{"formula": "O vacancy with added H near the interface of amorphous Al2O3 on β-Ga2O3(-201)", "case": "1.1 Å into the a-Al2O3 from interface 1", "xc": "r2SCAN meta-GGA", "remark": "one site in one model; not checked against measurements", "binding energy (positive if bound) relative to interstitial H 5.3 Å into the amorphous Al2O3 (Fermi level at the CBM of β-Ga2O3) [eV]": 0.94}